DFT results

formula	symmetry	method	magnetization M [Bohr magnetons per atom]
NiCu5	P-3m1	r2SCAN meta-GGA	0.06